DFT results

When substitutional Hf on the Zr site (Hf(Zr)) (3-fold site) in ZrWN2 (P-6) (16.7% Hf-doped) is calculated with TPSS, the density of states within about 0.4 eV of the Fermi energy is 0.167 states/eV per atom. We ran r2SCAN meta-GGA on substitutional W on the Ti site (W(Ti)) in TiNbAlC (P-3m1) (1 out of 8) and found that its density of states within about 0.4 eV of the Fermi energy is 0.343 states/eV per atom.